Computed values

compound  symmetry  theory  magnetic moment [μB per atom]
NiRhBiTe  P3m1, no. 156  r²SCAN  0.00
GdNi4As2  P42/mnm, no. 136  r²SCAN  0.00